DFT (r2SCAN) run on osmium niobium oxide (OsNbO4) (P21212) finished: crystal density = 8.75 g cm⁻³, ΔE vs. competing phases = 87 meV atom⁻¹, cohesive energy of the solid = 6.31 eV per atom
DFT (r2SCAN) run on lutetium ruthenium silicide (LuRu2Si2) (I4/mmm) finished: crystal density = 8.93 g cm⁻³, ΔE vs. competing phases = -110 meV atom⁻¹, cohesive energy of the solid = 6.18 eV per atom, density of states at the Fermi level = 0.43 per eV per atom
r2SCAN+rVV10 run on bismuth indium tungsten selenide (BiInWSe5) (C2/m) finished: crystal density = 6.12 g cm⁻³, ΔE vs. competing phases = 361 meV atom⁻¹, cohesive energy of the solid = 3.60 eV per atom
r2SCAN+rVV10 run on Ta3SiBi2 (C2) finished: crystal density = 11.79 g cm⁻³, ΔE vs. competing phases = 118 meV atom⁻¹, cohesive energy of the solid = 6.03 eV per atom, density of states at the Fermi level = 0.49 per eV per atom
DFT (r2SCAN) run on vanadium gold germanide (V5Au2Ge) (I4/mcm) finished: crystal density = 9.76 g cm⁻³, cohesive energy of the solid = 4.38 eV per atom, density of states at the Fermi level = 0.495 per eV per atom
DFT (r2SCAN) run on germanium (I41/a) finished: crystal density = 5.80 g cm⁻³, ΔE vs. competing phases = 183 meV atom⁻¹, cohesive energy of the solid = 3.70 eV per atom, density of states at the Fermi level = 0.05 per eV per atom [measured: Ge (Fd-3m): density 5.33 g/cm³ (300 K); Ge (diamond, Fd-3m): cohesive energy 3.85 eV per atom (0 K)]
r2SCAN+U+rVV10 run on NiSc2SbO6 (R3) finished: crystal density = 4.96 g cm⁻³, ΔE vs. competing phases = 46 meV atom⁻¹
r2SCAN+rVV10 run on zinc manganese tungsten sulfide (Zn2MnWS6) (Pc) finished: crystal density = 4.72 g cm⁻³, ΔE vs. competing phases = 98 meV atom⁻¹, cohesive energy of the solid = 4.17 eV per atom
r2SCAN+rVV10 run on mercury selenide (Hg2Se) (P-3m1) finished: crystal density = 11.09 g cm⁻³, ΔE vs. competing phases = 77 meV atom⁻¹, cohesive energy of the solid = 1.47 eV per atom, density of states at the Fermi level = 0.30 per eV per atom
DFT (r2SCAN) run on AlPO4 (P42/mmc) finished: crystal density = 1.93 g cm⁻³, ΔE vs. competing phases = 318 meV atom⁻¹, cohesive energy of the solid = 5.60 eV per atom [measured: AlPO4 (berlinite, P3121): density 2.62 g/cm³ (298 K)]
DFT (r2SCAN) run on TiGeRuO6 (Pc) finished: crystal density = 5.80 g cm⁻³, ΔE vs. competing phases = 18 meV atom⁻¹, cohesive energy of the solid = 5.64 eV per atom
DFT (r2SCAN) run on iron cobalt germanide (FeCoGe4) (P4/nbm) finished: crystal density = 7.89 g cm⁻³, ΔE vs. competing phases = 188 meV atom⁻¹, cohesive energy of the solid = 4.04 eV per atom, density of states at the Fermi level = 0.37 per eV per atom